DFT results

According to r²SCAN, a Mn substitutional on Cu in La2Rh3CuAl4 intermetallic (space group P-4m2) (1 in 4) has a N(E) within ~0.4 eV of E_F of 0.684 states/eV per atom, a spin polarization P close to the Fermi level of -1.78 %, a net μ_spin per cell of 2.526 Bohr magnetons and a maximum local spin moment of 3.678 Bohr magnetons.
At the r²SCAN+SOC level, Ta substituting for W in WMo2Cr (space group P4mm) (1 in 8) shows a substitutional energy of -0.54 eV.
At the r²SCAN level, Sr2Pt4CuAl3 intermetallic (space group P-4m2) shows a length of lattice vector a of 4.357 angstrom and a unit cell dimension c of 10.20 angstrom.
At the HSE06 level, the (100) surface of InGaNSb (space group Pmn21) (11.5 Å film) shows a calculated energy gap of 0.74 eV.